Calculated properties

[r2SCAN+rVV10] LaGeBi [Cmcm]: bare plasma frequency ω_pl = 4.71 eV, rms electron group velocity at E_F = 9.17 ×10⁵ m/s, figure of merit ρ_0λ = 23.2 ×10⁻¹⁶ Ω m², ħω_p,min = 1.74 eV, ω_p,max = 6.03 eV, resistivity × MFP along the best axis = 16.0 ×10⁻¹⁶ Ω m²
[DFT (r2SCAN)] tetragonal Hf₃MnNi₁₂ [P4/mmm, no. 123]: bare plasma frequency ω_pl = 2.97 eV, rms electron group velocity at E_F = 3.94 ×10⁵ m/s, figure of merit ρ_0λ = 27.5 ×10⁻¹⁶ Ω m², ħω_p,min = 1.96 eV, ω_p,max = 3.36 eV, resistivity × MFP along the best axis = 21.2 ×10⁻¹⁶ Ω m²
[DFT (r2SCAN)] D022 HfGa₃: bare plasma frequency ω_pl = 5.52 eV, rms electron group velocity at E_F = 9.05 ×10⁵ m/s, figure of merit ρ_0λ = 15.1 ×10⁻¹⁶ Ω m², ħω_p,min = 5.12 eV, ω_p,max = 5.71 eV, resistivity × MFP along the best axis = 14.6 ×10⁻¹⁶ Ω m²
[DFT (r2SCAN)] orthorhombic Sm₃Os [Pnma, no. 62]: bare plasma frequency ω_pl = 1.98 eV, rms electron group velocity at E_F = 2.49 ×10⁵ m/s, figure of merit ρ_0λ = 33.9 ×10⁻¹⁶ Ω m², ħω_p,min = 1.85 eV, ω_p,max = 2.13 eV, resistivity × MFP along the best axis = 31.6 ×10⁻¹⁶ Ω m²
[DFT (r2SCAN)] tetragonal LaMgSiH [P4/nmm, no. 129]: bare plasma frequency ω_pl = 0.68 eV, rms electron group velocity at E_F = 3.57 ×10⁵ m/s, figure of merit ρ_0λ = 399 ×10⁻¹⁶ Ω m², ħω_p,min = 0.65 eV, ω_p,max = 0.70 eV, resistivity × MFP along the best axis = 369 ×10⁻¹⁶ Ω m²
[DFT (r2SCAN)] hexagonal TaNi₆Ga [P6̄m2, no. 187]: bare plasma frequency ω_pl = 2.51 eV, rms electron group velocity at E_F = 2.55 ×10⁵ m/s, figure of merit ρ_0λ = 21.0 ×10⁻¹⁶ Ω m², ħω_p,min = 1.95 eV, ω_p,max = 3.37 eV, resistivity × MFP along the best axis = 11.3 ×10⁻¹⁶ Ω m²
[DFT (r2SCAN)] Sc2PdAgGa4 [Amm2]: bare plasma frequency ω_pl = 3.33 eV, rms electron group velocity at E_F = 5.14 ×10⁵ m/s, figure of merit ρ_0λ = 25.7 ×10⁻¹⁶ Ω m², ħω_p,min = 2.39 eV, ω_p,max = 3.72 eV, resistivity × MFP along the best axis = 19.8 ×10⁻¹⁶ Ω m²
[DFT (r2SCAN)] orthorhombic Sr₂Pt₃Ga₅ [Ibam, no. 72]: bare plasma frequency ω_pl = 3.22 eV, rms electron group velocity at E_F = 4.66 ×10⁵ m/s, figure of merit ρ_0λ = 23.8 ×10⁻¹⁶ Ω m², ħω_p,min = 2.50 eV, ω_p,max = 3.75 eV, resistivity × MFP along the best axis = 18.1 ×10⁻¹⁶ Ω m²
[DFT (r2SCAN)] orthorhombic Cs₃HgSn₄ [Pmmn, no. 59]: bare plasma frequency ω_pl = 1.60 eV, rms electron group velocity at E_F = 3.31 ×10⁵ m/s, figure of merit ρ_0λ = 66.2 ×10⁻¹⁶ Ω m², ħω_p,min = 0.78 eV, ω_p,max = 2.40 eV, resistivity × MFP along the best axis = 29.7 ×10⁻¹⁶ Ω m²
[DFT (r2SCAN)] orthorhombic YAu₃ [Pmmn, no. 59]: bare plasma frequency ω_pl = 4.58 eV, rms electron group velocity at E_F = 6.94 ×10⁵ m/s, figure of merit ρ_0λ = 17.7 ×10⁻¹⁶ Ω m², ħω_p,min = 4.23 eV, ω_p,max = 4.83 eV, resistivity × MFP along the best axis = 15.5 ×10⁻¹⁶ Ω m²
[DFT (r2SCAN)] orthorhombic Ba₂Ir₄In₁₃ [Cmc2₁, no. 36]: bare plasma frequency ω_pl = 2.62 eV, rms electron group velocity at E_F = 4.67 ×10⁵ m/s, figure of merit ρ_0λ = 35.8 ×10⁻¹⁶ Ω m², ħω_p,min = 1.38 eV, ω_p,max = 4.03 eV, resistivity × MFP along the best axis = 16.2 ×10⁻¹⁶ Ω m²
[DFT (r2SCAN)] monoclinic Mg₄Ag₃Ga₄ [C2/m, no. 12]: bare plasma frequency ω_pl = 6.28 eV, rms electron group velocity at E_F = 9.78 ×10⁵ m/s, figure of merit ρ_0λ = 13.2 ×10⁻¹⁶ Ω m², ħω_p,min = 4.06 eV, ω_p,max = 7.65 eV, resistivity × MFP along the best axis = 9.42 ×10⁻¹⁶ Ω m²
[DFT (r2SCAN)] tetragonal Ca₂NiAgN [P4/mmm, no. 123]: bare plasma frequency ω_pl = 3.25 eV, rms electron group velocity at E_F = 4.60 ×10⁵ m/s, figure of merit ρ_0λ = 22.6 ×10⁻¹⁶ Ω m², ħω_p,min = 2.56 eV, ω_p,max = 4.32 eV, resistivity × MFP along the best axis = 14.2 ×10⁻¹⁶ Ω m²
[DFT (r2SCAN)] monoclinic Sr₂ZnGa [P2₁/m, no. 11]: bare plasma frequency ω_pl = 2.92 eV, rms electron group velocity at E_F = 4.24 ×10⁵ m/s, figure of merit ρ_0λ = 25.9 ×10⁻¹⁶ Ω m², ħω_p,min = 2.15 eV, ω_p,max = 3.46 eV, resistivity × MFP along the best axis = 18.1 ×10⁻¹⁶ Ω m²
[DFT (r2SCAN)] orthorhombic Cr₅Rh [Cmmm, no. 65]: bare plasma frequency ω_pl = 3.46 eV, rms electron group velocity at E_F = 3.32 ×10⁵ m/s, figure of merit ρ_0λ = 15.7 ×10⁻¹⁶ Ω m², ħω_p,min = 3.05 eV, ω_p,max = 3.74 eV, resistivity × MFP along the best axis = 13.6 ×10⁻¹⁶ Ω m²
[DFT (r2SCAN)] monoclinic Sc₆Si₂SbSe₃ [C2/m, no. 12]: bare plasma frequency ω_pl = 3.06 eV, rms electron group velocity at E_F = 5.94 ×10⁵ m/s, figure of merit ρ_0λ = 32.1 ×10⁻¹⁶ Ω m², ħω_p,min = 2.71 eV, ω_p,max = 3.37 eV, resistivity × MFP along the best axis = 27.3 ×10⁻¹⁶ Ω m²
[DFT (r2SCAN)] tetragonal SrScMgPt₂ [I4̄m2, no. 119]: bare plasma frequency ω_pl = 3.77 eV, rms electron group velocity at E_F = 5.57 ×10⁵ m/s, figure of merit ρ_0λ = 20.5 ×10⁻¹⁶ Ω m², ħω_p,min = 3.31 eV, ω_p,max = 4.56 eV, resistivity × MFP along the best axis = 14.7 ×10⁻¹⁶ Ω m²
[DFT (r2SCAN)] orthorhombic Mn₂RhCu [Pmm2, no. 25]: bare plasma frequency ω_pl = 3.31 eV, rms electron group velocity at E_F = 3.80 ×10⁵ m/s, figure of merit ρ_0λ = 19.3 ×10⁻¹⁶ Ω m², ħω_p,min = 2.57 eV, ω_p,max = 3.85 eV, resistivity × MFP along the best axis = 15.1 ×10⁻¹⁶ Ω m²
[DFT (r2SCAN)] rhombohedral BaYMg₁₇ [R3m, no. 160]: bare plasma frequency ω_pl = 3.11 eV, rms electron group velocity at E_F = 4.36 ×10⁵ m/s, figure of merit ρ_0λ = 24.1 ×10⁻¹⁶ Ω m², ħω_p,min = 3.02 eV, ω_p,max = 3.29 eV, resistivity × MFP along the best axis = 21.7 ×10⁻¹⁶ Ω m²
[DFT (r2SCAN)] tetragonal ZnPtTaO₆ [P4₂nm, no. 102]: bare plasma frequency ω_pl = 0.85 eV, rms electron group velocity at E_F = 1.11 ×10⁵ m/s, figure of merit ρ_0λ = 82.0 ×10⁻¹⁶ Ω m², ħω_p,min = 0.67 eV, ω_p,max = 0.93 eV, resistivity × MFP along the best axis = 70.9 ×10⁻¹⁶ Ω m²
[DFT (r2SCAN)] hexagonal YFe₆Sn₆ [P6/mmm, no. 191]: bare plasma frequency ω_pl = 2.40 eV, rms electron group velocity at E_F = 2.98 ×10⁵ m/s, figure of merit ρ_0λ = 27.3 ×10⁻¹⁶ Ω m², ħω_p,min = 2.25 eV, ω_p,max = 2.67 eV, resistivity × MFP along the best axis = 25.9 ×10⁻¹⁶ Ω m²
[DFT (r2SCAN)] tetragonal TiTaFe₂Ir₂Al₂ [P4̄m2, no. 115]: bare plasma frequency ω_pl = 2.99 eV, rms electron group velocity at E_F = 4.39 ×10⁵ m/s, figure of merit ρ_0λ = 24.6 ×10⁻¹⁶ Ω m², ħω_p,min = 0.65 eV, ω_p,max = 3.63 eV, resistivity × MFP along the best axis = 16.7 ×10⁻¹⁶ Ω m²
[DFT (r2SCAN)] tetragonal Fe₃Co₅ [I4mm, no. 107]: bare plasma frequency ω_pl = 6.86 eV, rms electron group velocity at E_F = 5.36 ×10⁵ m/s, figure of merit ρ_0λ = 7.99 ×10⁻¹⁶ Ω m², ħω_p,min = 6.67 eV, ω_p,max = 6.95 eV, resistivity × MFP along the best axis = 7.57 ×10⁻¹⁶ Ω m²
[DFT (r2SCAN)] orthorhombic La₃ScSn₂ [Immm, no. 71]: bare plasma frequency ω_pl = 2.03 eV, rms electron group velocity at E_F = 2.65 ×10⁵ m/s, figure of merit ρ_0λ = 34.5 ×10⁻¹⁶ Ω m², ħω_p,min = 1.66 eV, ω_p,max = 2.49 eV, resistivity × MFP along the best axis = 25.1 ×10⁻¹⁶ Ω m²
[DFT (r2SCAN)] CuNi3Sn2S8 [Imm2]: bare plasma frequency ω_pl = 1.35 eV, rms electron group velocity at E_F = 1.69 ×10⁵ m/s, figure of merit ρ_0λ = 49.3 ×10⁻¹⁶ Ω m², ħω_p,min = 1.08 eV, ω_p,max = 1.72 eV, resistivity × MFP along the best axis = 32.4 ×10⁻¹⁶ Ω m²
[r2SCAN+rVV10] tetragonal Ti₃Te₂ [I4/mmm, no. 139]: bare plasma frequency ω_pl = 1.93 eV, rms electron group velocity at E_F = 2.16 ×10⁵ m/s, figure of merit ρ_0λ = 31.6 ×10⁻¹⁶ Ω m², ħω_p,min = 0.93 eV, ω_p,max = 2.27 eV, resistivity × MFP along the best axis = 23.4 ×10⁻¹⁶ Ω m²
[r2SCAN+U] monoclinic CoPdO₄ [P2₁/c, no. 14]: bare plasma frequency ω_pl = 1.93 eV, rms electron group velocity at E_F = 1.68 ×10⁵ m/s, figure of merit ρ_0λ = 23.4 ×10⁻¹⁶ Ω m², ħω_p,min = 1.60 eV, ω_p,max = 2.27 eV, resistivity × MFP along the best axis = 18.5 ×10⁻¹⁶ Ω m²
[DFT (r2SCAN)] cubic TiPdPtZn [F4̄3m, no. 216]: bare plasma frequency ω_pl = 4.27 eV, rms electron group velocity at E_F = 3.90 ×10⁵ m/s, figure of merit ρ_0λ = 11.0 ×10⁻¹⁶ Ω m²
[r2SCAN+U] monoclinic BaLaCr₂O₈ [C2, no. 5]: bare plasma frequency ω_pl = 0.67 eV, rms electron group velocity at E_F = 0.76 ×10⁵ m/s, figure of merit ρ_0λ = 91.7 ×10⁻¹⁶ Ω m², ħω_p,min = 0.20 eV, ω_p,max = 0.92 eV, resistivity × MFP along the best axis = 47.9 ×10⁻¹⁶ Ω m²
[DFT (r2SCAN)] AmTaN3 [Pnma]: bare plasma frequency ω_pl = 1.18 eV, rms electron group velocity at E_F = 1.22 ×10⁵ m/s, figure of merit ρ_0λ = 48.2 ×10⁻¹⁶ Ω m², ħω_p,min = 0.99 eV, ω_p,max = 1.38 eV, resistivity × MFP along the best axis = 36.1 ×10⁻¹⁶ Ω m²
[r2SCAN+rVV10] La8Te4SeS3 [R-3m]: bare plasma frequency ω_pl = 2.17 eV, rms electron group velocity at E_F = 3.98 ×10⁵ m/s, figure of merit ρ_0λ = 43.9 ×10⁻¹⁶ Ω m², ħω_p,min = 1.29 eV, ω_p,max = 2.50 eV, resistivity × MFP along the best axis = 33.8 ×10⁻¹⁶ Ω m²
[DFT (r2SCAN)] tetragonal Mg₂IrZn₆ [P4₂/mnm, no. 136]: bare plasma frequency ω_pl = 5.52 eV, rms electron group velocity at E_F = 8.07 ×10⁵ m/s, figure of merit ρ_0λ = 13.7 ×10⁻¹⁶ Ω m², ħω_p,min = 5.25 eV, ω_p,max = 6.03 eV, resistivity × MFP along the best axis = 12.1 ×10⁻¹⁶ Ω m²